Simulation summary

## ordered Zr0.75Hf0.25Si (Pm, monoclinic)
r2SCAN+SOC results
formation energy: -1.0 eV/atom

## CsRbCaClI3 (Imm2, orthorhombic)
DFT-r2SCAN results
formation energy: -2.1 eV/atom

## TiNb2N3 (P63/mmc, hexagonal)
DFT-r2SCAN results
formation energy: -1.5 eV/atom

## KAuF6 (R-3m, rhombohedral)
DFT (LDA) results
formation energy: -1.7 eV/atom

## Cu2ZnIn2S5 (Cm, monoclinic)
SCAN+rVV10 results
remark: doubtful: it includes the strain energy of another functional's geometry
formation energy: -0.7 eV/atom

## HfPt5 (Cmmm, orthorhombic)
DFT-r2SCAN results
formation energy: -0.8 eV/atom

## BaScAuTe3 (P21/m)
DFT (LDA) results
remark: doubtful: it includes the strain energy of another functional's geometry
formation energy: -1.2 eV/atom

## YScAg3 (Cmcm, orthorhombic)
r2SCAN-L results
formation energy: -0.2 eV/atom

## Cs2SrCdCl6 (Fm-3m)
MACE-MPA-0 (machine-learned potential) results
formation energy: -2.0 eV/atom

## ordered Ba0.5Sr0.25Ca0.25 (Cmmm, orthorhombic)
OFR2 results
remark: doubtful: it includes the strain energy of another functional's geometry
formation energy: 0.0 eV/atom

## BaK2SnS2Se2 (C2, monoclinic)
vdW-DF3-opt1 results
remark: doubtful: it includes the strain energy of another functional's geometry
formation energy: -1.2 eV/atom

## K4AgCl5 (R-3m, rhombohedral)
DFT-HSE06 results
formation energy: -1.8 eV/atom

## BeHgSn2As4 (I-42m, tetragonal)
PET-MAD-S 1.6 (machine-learned potential) results
formation energy: -0.2 eV/atom

## Be3ZnSeTe3 (Pm, monoclinic)
MACE-MPA-0 (machine-learned potential) results
formation energy: -0.5 eV/atom

## Sr4ZrPb3O12 (P-1, triclinic)
rSCAN results
remark: doubtful: it includes the strain energy of another functional's geometry
formation energy: -2.4 eV/atom

## ordered KBr0.75Cl0.25 (Imm2, orthorhombic)
DFT-r2SCAN results
formation energy: -2.0 eV/atom

## Ag2Si (R-3m)
MACE-MPA-0 (machine-learned potential) results
formation energy: 0.2 eV/atom

## Ba2CaAu (Amm2, orthorhombic)
MACE-MPA-0 (machine-learned potential) results
remark: doubtful: it relaxed to a cell whose proportions differ from the given one's by over 8%
formation energy: -0.3 eV/atom

## Y2CuAgSn (Amm2)
vdW-DF3-opt2 results
formation energy: -0.5 eV/atom

## K4Ca2Cd2Bi3Sb (Fmm2, orthorhombic)
DFT-HSE06 results
formation energy: -0.7 eV/atom

## Pt2PdGe (Fmmm)
DFT-PBEsol results
formation energy: -0.4 eV/atom

## Ag2CdGeSe2Te2 (C2)
DFT-r2SCAN results
formation energy: -0.3 eV/atom

## Na2HgSnCl6 (R3)
DFT-HSE06 results
formation energy: -1.3 eV/atom

## NiPt3As8 (R-3, rhombohedral)
DFT-r2SCAN results
formation energy: -0.5 eV/atom